According to DFT (r2SCAN), Bi₆Ca₄O₁₃ in Amm2 has an elastic constant (C44) of 32.7 GPa, an elastic constant (C55) of 30.0 GPa and an elastic constant (C66) of 14.3 GPa. At the r2SCAN+U and HSE06 level, CaNi₃C₄O₁₂ in R32 shows an elastic constant (C11) of 250 GPa, an elastic constant (C12) of 123 GPa, an elastic constant (C13) of 80.2 GPa, an elastic constant (C33) of 150 GPa, an elastic constant (C44) of 39.9 GPa and an elastic constant (C14) of 24.8 GPa. According to DFT (r2SCAN), Ca2InAlS5 in Cmc21 has an elastic constant (C44) of 26.7 GPa, an elastic constant (C55) of 33.8 GPa and an elastic constant (C66) of 31.1 GPa. According to DFT (r2SCAN), La₄O₄S₃ in Amm2 has an elastic constant (C44) of 45.6 GPa, an elastic constant (C55) of 17.5 GPa and an elastic constant (C66) of 49.3 GPa. According to DFT (r2SCAN), Tb3Au3Sb4 in I-43d has an elastic constant (C11) of 144 GPa, an elastic constant (C12) of 60.0 GPa and an elastic constant (C44) of 45.1 GPa. According to r2SCAN+rVV10 and r2SCAN, In₂Zn₂S₅ in P6₃mc has an elastic constant (C11) of 109 GPa, an elastic constant (C12) of 48.8 GPa, an elastic constant (C13) of 40.2 GPa, an elastic constant (C33) of 94.9 GPa and an elastic constant (C44) of 16.8 GPa. According to DFT (r2SCAN), tolovkite (IrSbS) has an elastic constant (C11) of 316 GPa, an elastic constant (C12) of 69.4 GPa and an elastic constant (C44) of 82.4 GPa. According to r2SCAN+rVV10 and r2SCAN, AlCdAgTe₃ in Cm has an elastic constant (C11) of 75.4 GPa, an elastic constant (C12) of 31.0 GPa, an elastic constant (C13) of 36.5 GPa, an elastic constant (C22) of 69.1 GPa, an elastic constant (C23) of 37.4 GPa and an elastic constant (C33) of 67.3 GPa.